DFT results

Compound; Space group; Theory; Calculated energy band gap [eV]
rhombohedral SSb2Te2; R-3m; hybrid DFT (HSE06); 0.46
RbGeIO6; P312; hybrid DFT (HSE06); 4.67
cubic CaF6K2Ni; Fm-3m; hybrid DFT (HSE06); 6.73
monoclinic O4PdS; C2/c; hybrid DFT (HSE06); 3.16